crystal, case, method, remark, n-SBH shift relative to the undoped interface [eV]
B in place of Ge at the interface of NiGe(101) on Ge(111), 0.9×10¹⁴ per cm², r2SCAN meta-GGA, the Fermi level reaches a band edge; an idealized interface; this method failed its lab check, 0.14
NiSi(001)/Si(001) interface with Al substituted for Si, 0.56·10¹⁴ at./cm², r2SCAN meta-GGA, an idealized interface; this method failed its lab check, -0.01
"Pt-for-Ti substitution at the TiSi/Si interface, TiSi(001) ∥ Si(111)", 1.95·10¹⁴ at./cm², r2SCAN meta-GGA, another sort of site lies lower; an idealized interface; this method failed its lab check, 0.39
In_Si at the Y3Si5(0001)/Si(111) interface, 0.65·10¹⁴ at./cm², r2SCAN meta-GGA, a nearly equal site gives another shift; an idealized interface; this method failed its lab check, 0.10
"Sn impurity on a mixed (Ge,Si) site at the interface between PtSi(110) and Si0.5Ge0.5(111)", 0.63·10¹⁴ at./cm², r2SCAN meta-GGA, the Fermi level reaches a band edge; an idealized interface; this method failed its lab check, 0.00
CoSi2(110)/Si(110) interface with Ge substituted for Si, 1.59·10¹⁴ at./cm², HSE06 hybrid DFT, an idealized interface; the same calculation in r2SCAN failed its lab check, 0.00
Sn in place of Si at the interface of TiSi(001) on Si(111), 1.95×10¹⁴ per cm², HSE06 hybrid DFT, an idealized interface; the same calculation in r2SCAN failed its lab check, -0.05
B_Si at the ScSi(010)/Si(001) interface, 1.69·10¹⁴ at./cm², HSE06 hybrid DFT, another sort of site lies lower; a nearly equal site gives another shift; the Fermi level reaches a band edge; a lone dopant may differ; an idealized interface; the same calculation in r2SCAN failed its lab check, 0.13
"Se-for-N substitution at the Pt/GaN interface, Pt(001) on GaN(0001)", 0.71·10¹⁴ at./cm², r2SCAN meta-GGA, an idealized interface; this method failed its lab check on Si and Ge, -0.10
TiC(111)/4H-SiC(0001) interface with interstitial hydrogen, 3.05·10¹⁴ at./cm², r2SCAN meta-GGA, a nearly equal site gives another shift; a lone dopant may differ; an idealized interface; this method failed its lab check on Si and Ge, -0.06
Ga_Si at the Y3Si5(0001)/Si(111) interface, 1.3·10¹⁴ at./cm², r2SCAN meta-GGA, a nearly equal site gives another shift; an idealized interface; this method failed its lab check, 0.22
"Y-for-Ti substitution at the TiSi/Si interface, TiSi(001) ∥ Si(111)", 1.95·10¹⁴ at./cm², HSE06 hybrid DFT, an idealized interface; the same calculation in r2SCAN failed its lab check, 0.10
Pd in place of Ti at the interface of TiSi(010) on Si(110), 1.59×10¹⁴ per cm², r2SCAN meta-GGA, another sort of site lies lower; a nearly equal site gives another shift; an idealized interface; this method failed its lab check, -0.01
"P impurity on a mixed (Ge,Si) site at the interface between NiSi0.5Ge0.5(010) and Si0.5Ge0.5(001)", 1.62·10¹⁴ at./cm², HSE06 hybrid DFT, an idealized interface; the same calculation in r2SCAN failed its lab check, -0.02
"Sc-for-Ti substitution at the Ti5Si3/Si interface, Ti5Si3(10-11) ∥ Si(001)", 1.69·10¹⁴ at./cm², HSE06 hybrid DFT, an idealized interface; the same calculation in r2SCAN failed its lab check, -0.03
Sn substituting for Si at the C49-TiSi2(010)/Si(001) interface, 1.69·10¹⁴ at./cm², r2SCAN meta-GGA, an idealized interface; this method failed its lab check, 0.10
W substituting for Ni at the NiSi(001)/Si(001) interface, 0.56·10¹⁴ at./cm², r2SCAN meta-GGA, an idealized interface; this method failed its lab check, -0.05
N in place of Si at the interface of NiSi(100) on Si(111), 1.3×10¹⁴ per cm², r2SCAN meta-GGA, another sort of site lies lower; an idealized interface; this method failed its lab check, 0.01
In_Si at the TiSi(111)/Si(001) interface, 1.12·10¹⁴ at./cm², HSE06 hybrid DFT, a nearly equal site gives another shift; an idealized interface; the same calculation in r2SCAN failed its lab check, 0.18
"Si-for-Ga substitution at the Pt/GaN interface, Pt(001) on GaN(0001)", 1.42·10¹⁴ at./cm², HSE06 hybrid DFT, a nearly equal site gives another shift; a coarse k-mesh; a lone dopant may differ; an idealized interface; the same calculation in r2SCAN failed its lab check on Si and Ge, -0.79
Pt in place of Al at the interface of Al(001) on Si(001), 0.42×10¹⁴ per cm², r2SCAN meta-GGA, an idealized interface; this method failed its lab check, 0.00
La substituting for Ni at the NiSi(001)/Si(001) interface, 1.12·10¹⁴ at./cm², r2SCAN meta-GGA, another sort of site lies lower; an idealized interface; this method failed its lab check, -0.22
Cu as an interstitial at the interface of C49-TiSi2(021) on Si(110), 1.19×10¹⁴ per cm², r2SCAN meta-GGA, another sort of site lies lower; an idealized interface; this method failed its lab check, -0.11
"substitutional Y on the Ni site at the NiSi2(111)/Si(111) interface, type B orientation", 1.95·10¹⁴ at./cm², r2SCAN meta-GGA, another sort of site lies lower; the Fermi level reaches a band edge; a lone dopant may differ; an idealized interface; this method failed its lab check, -0.67
Ag(110) contact on GaAs(110) with As replaced by Se at the interface, 0.73·10¹⁴ at./cm², r2SCAN meta-GGA, an idealized interface; this method failed its lab check on Si and Ge, -0.02
Se in place of As at the interface of Pt(001) on GaAs(001), 0.78×10¹⁴ per cm², r2SCAN meta-GGA, an idealized interface; this method failed its lab check on Si and Ge, 0.03
H as an interstitial at the interface of Ag(110) on GaAs(110), 2.2×10¹⁴ per cm², HSE06 hybrid DFT, another sort of site lies lower; a coarse k-mesh; an idealized interface; the same calculation in r2SCAN failed its lab check on Si and Ge, 0.14
As in place of Si at the interface of TaSi2(10-10) on Si(001), 1.12×10¹⁴ per cm², HSE06 hybrid DFT, an idealized interface; the same calculation in r2SCAN failed its lab check, 0.00
"Cu as an interstitial at the interface of CoSi2(001) on Si(001), sevenfold", 1.69×10¹⁴ per cm², HSE06 hybrid DFT, another sort of site lies lower; a lone dopant may differ; an idealized interface; the same calculation in r2SCAN failed its lab check, -0.01
CoSi2/Si(001) contact with a half-occupied Co interface layer and S dopant atoms on interfacial Si sites, 0.84·10¹⁴ at./cm², r2SCAN meta-GGA, another sort of site lies lower; an idealized interface; this method failed its lab check, -0.04
NiGe(001)/Ge(001) interface with C substituted for Ge, 1.03·10¹⁴ at./cm², HSE06 hybrid DFT, another sort of site lies lower; the Fermi level reaches a band edge; a coarse k-mesh; an idealized interface; the same calculation in r2SCAN failed its lab check, -0.11
Au(001) contact on InP(001) with P replaced by Se at the interface, 1.43·10¹⁴ at./cm², HSE06 hybrid DFT, a lone dopant may differ; an idealized interface; the same calculation in r2SCAN failed its lab check on Si and Ge, -0.33